Calculated properties

* NaSbSeS [P2/m]: DFT-PBEsol (remark: doubtful: the cell and its end members may not have kept one structure) mixing enthalpy with respect to R3̄m NaSbSe₂ and R3̄m NaSbS₂ 11.19 meV atom⁻¹
* Na₂Sb₂SeS₃ [Pm]: PBEsol+D3 (remark: doubtful: it includes the strain energy of another functional's geometry) mixing enthalpy with respect to R3̄m NaSbSe₂ and R3̄m NaSbS₂ 30.52 meV atom⁻¹